First-principles data

NV⁻ center in 3C-SiC under (+0.3, +0.3, +2)% strain by r2SCAN with broken-symmetry determinants -> zero-spin state above the triplet 0.20 eV
NV⁻ (diamond host, strain (+2, +0.6, 0)%) by r2SCAN energies of spin-polarised determinants -> zero-spin state above the triplet 0.27 eV